DFT-PBEsol run on scandium-doped wurtzite Zn₀.₆₇Mg₀.₃₃O (8.33% of the cation sites) with 4.17% compensating cation vacancies, stress-free, one quasi-random Zn26Mg16Sc4O48 cell, single domain (remark: the same calculation in r2SCAN+rVV10 missed its lab check; functionals disagree widely) finished: d33,f of a substrate-clamped film along the c axis = 18.30 pm/V
DFT-HSE06 run on polar Pca2₁ phase of HfO₂ with 6.25 cat.% Al and 3.12 cat.% Mo, stress-free, one quasi-random Hf29Al2MoO64 cell, single domain, axis 1 the long one and 3 along the polarization as counted from fluorite (remark: not checked against measurements) finished: d33,f of a substrate-clamped film along the c axis = -4.98 pm/V
DFT-HSE06 run on wurtzite-structure ZnO containing 16.7 at.% sodium and 16.7 at.% yttrium relative to total cations, stress-free, one quasi-random Zn32Na8Y8O48 cell, single domain (remark: the same calculation in r2SCAN+rVV10 missed its lab check; functionals disagree widely) finished: d33,f of a substrate-clamped film along the c axis = 21.32 pm/V